{"compound": "AsCdPd5", "space_group": "P4/mmm", "method": "GGA-PBEsol", "remark": "without LO-TO splitting", "highest optical phonon frequency at Γ [cm⁻¹]": 241}
{"compound": "diniobium nitride", "space_group": "R-3m", "method": "HISS", "remark": "without LO-TO splitting", "highest optical phonon frequency at Γ [cm⁻¹]": 566}